Calculated properties

1. AgNO3 (R-3c): HSE06 complexity factor of the electrons in HSE06 2, electron mass in HSE06, in the lightest direction 1.29 mₑ, electron mass in HSE06, in the heaviest direction 8.85 mₑ, least vertical distance from the electrons' band to the next, near its edge, in HSE06 0.00 eV, assured complexity factor of the electrons in HSE06 1.9, assured density-of-states mass of the electrons in HSE06 2.54 mₑ